DFT results

PET-OMAD-S (machine-learned potential) gives CaAlSb (I4/mmm, tetragonal) a lowest zone-center optical phonon frequency (negative if imaginary) of 64.82 cm⁻¹.
r2SCAN+rVV10 gives VPtS3Te (P3m1) a lowest zone-center optical phonon frequency (negative if imaginary) of 24.61 cm⁻¹.
DFT-r2SCAN gives Cs$_{3}$BrI$_{2}$ (P-3m1, trigonal) a lowest zone-center optical phonon frequency (negative if imaginary) of 34.31 cm⁻¹.
SevenNet-l3i5 (machine-learned potential) gives SrAuP (P-6m2, hexagonal) a lowest zone-center optical phonon frequency (negative if imaginary) of 57.27 cm⁻¹.
DFT-HSE06 predicts that SrIrCoSi$_{2}$ (I-4m2, tetragonal) has a lowest zone-center optical phonon frequency (negative if imaginary) of 139.8 cm⁻¹.
DFT-r2SCAN predicts that CaNi$_{4}$O$_{8}$ (R-3m, rhombohedral) has a lowest zone-center optical phonon frequency (negative if imaginary) of 144.7 cm⁻¹.
HISS gives NiAs-type TiSe (P63/mmc) (-1% biaxial strain in the (11-20) plane) a lowest zone-center optical phonon frequency (negative if imaginary) of 179.9 cm⁻¹.
DFT-HSE06 predicts that Ba3PbTa2O9 (P-3m1) has a lowest zone-center optical phonon frequency (negative if imaginary) of -100.5 cm⁻¹.
PET-MAD-S 1.6 (machine-learned potential) predicts that Cd$_{2}$Hg$_{2}$SeS$_{3}$ (C2, monoclinic) has a lowest zone-center optical phonon frequency (negative if imaginary) of 24.08 cm⁻¹.
DFT-r2SCAN gives CaZrSn$_{2}$O$_{7}$ (C2, monoclinic) (same cell size and shape as CaZrTi$_{2}$O$_{7}$) a lowest zone-center optical phonon frequency (negative if imaginary) of -53.87 cm⁻¹, a mean high-frequency relative permittivity of 3.604 and a directionally averaged long-wavelength refractive index of 1.898.
PET-OMat-S (machine-learned potential) gives In$_{2}$Al$_{2}$N$_{3}$As (Cmm2, orthorhombic) a lowest zone-center optical phonon frequency (negative if imaginary) of 81.72 cm⁻¹.
DFT-r2SCAN gives cubic AlCl₆Cs₂K (Fm3̄m) a lowest zone-center optical phonon frequency (negative if imaginary) of 32.82 cm⁻¹, a mean high-frequency relative permittivity of 2.593, a directionally averaged long-wavelength refractive index of 1.610 and a birefringence (n$_{e}$ − n$_{o}$) of 0.000.
DFT (LDA) predicts that CV2 (P-3m1) (+5.4% shear strain between [0001] and [1-100]) has a lowest zone-center optical phonon frequency (negative if imaginary) of 225.9 cm⁻¹.
DFT-PBEsol predicts that K$_{2}$PbI$_{4}$ (C2/m, monoclinic) (same cell size and shape as Rb$_{2}$PbI$_{4}$) has a lowest zone-center optical phonon frequency (negative if imaginary) of 31.94 cm⁻¹.
DFT-PBEsol gives Ca$_{2}$MgN$_{2}$ (C2/m, monoclinic) (same cell size and shape as Ca$_{2}$MnN$_{2}$) a lowest zone-center optical phonon frequency (negative if imaginary) of 148.9 cm⁻¹.
DFT-HSE06 predicts that CaHfIr$_{2}$Al (I-4m2, tetragonal) has a lowest zone-center optical phonon frequency (negative if imaginary) of 106.1 cm⁻¹.
DFT-PBEsol gives Ba2PbGeO6 (P21) a lowest zone-center optical phonon frequency (negative if imaginary) of 37.27 cm⁻¹, a mean high-frequency relative permittivity of 3.924 and a directionally averaged long-wavelength refractive index of 1.981.
DFT-r2SCAN gives Ca$_{3}$WO$_{6}$ (tricalcium tungstate) (P2$_{1}$/c, monoclinic) ([100], [010] shear strain component = +2.25%) a lowest zone-center optical phonon frequency (negative if imaginary) of 73.13 cm⁻¹, a mean high-frequency relative permittivity of 4.045 and a directionally averaged long-wavelength refractive index of 2.011.
BEEF-vdW gives Sc2HfCu (P4/mmm) (+1% uniaxial strain along [001]) a lowest zone-center optical phonon frequency (negative if imaginary) of 103.2 cm⁻¹.
DFT-r2SCAN predicts that SnGe$_{7}$ (P-4m2, tetragonal) has a lowest zone-center optical phonon frequency (negative if imaginary) of 57.69 cm⁻¹.
DFT-PBEsol predicts that WRuAl$_{2}$ (P4/mmm, tetragonal) has a lowest zone-center optical phonon frequency (negative if imaginary) of -74.37 cm⁻¹.
DFT-PBEsol predicts that Ta$_{2}$Mo (Fmmm, orthorhombic) has a lowest zone-center optical phonon frequency (negative if imaginary) of 103.6 cm⁻¹, an electron-phonon coupling constant λ of 0.514 and an electronic MFP λ$_{e}$ (T = 300 K) of 7.472 nm.
DFT (LDA) gives CuAuSn (F-43m, cubic) a lowest zone-center optical phonon frequency (negative if imaginary) of 110.3 cm⁻¹.
rVV10 predicts that Sn$_{3}$Se$_{2}$Te$_{4}$ (P-3m1, trigonal) (same cell size and shape as Zr$_{3}$Se$_{2}$Te$_{4}$) has a lowest zone-center optical phonon frequency (negative if imaginary) of 19.49 cm⁻¹.
optB88-vdW gives AuSbS$_{2}$ (Pnma, orthorhombic) a lowest zone-center optical phonon frequency (negative if imaginary) of -51.55 cm⁻¹.
DFT (LDA) gives Ag$_{2}$ZnSnS$_{2}$Se$_{2}$ (Fmm2, orthorhombic) a lowest zone-center optical phonon frequency (negative if imaginary) of 38.47 cm⁻¹.
PET-MAD-S 1.6 (machine-learned potential) predicts that monoclinic Hg₂Zn₄TeSSe₄ (C2, no. 5) has a lowest zone-center optical phonon frequency (negative if imaginary) of 27.90 cm⁻¹.
BEEF-vdW gives Ti$_{3}$N$_{4}$ (titanium(IV) nitride) (R-3m, rhombohedral) a lowest zone-center optical phonon frequency (negative if imaginary) of -141.3 cm⁻¹.
PET-MAD-S 1.6 (machine-learned potential) gives Ta$_{3}$Ir$_{5}$ (Amm2, orthorhombic) (at a pressure of 3 GPa) a lowest zone-center optical phonon frequency (negative if imaginary) of 74.94 cm⁻¹.
DFT-PBEsol gives NaGaVO4 (I-4) a lowest zone-center optical phonon frequency (negative if imaginary) of 126.1 cm⁻¹.
DFT-HSE06 gives CuAu-ordered copper indium sulfide (P-4m2, tetragonal) (under biaxial strain of +1% in the (001) plane) a lowest zone-center optical phonon frequency (negative if imaginary) of 68.86 cm⁻¹.
DFT-PBEsol predicts that Cu$_{2}$PbS$_{2}$Se (Imm2, orthorhombic) has a lowest zone-center optical phonon frequency (negative if imaginary) of 45.53 cm⁻¹.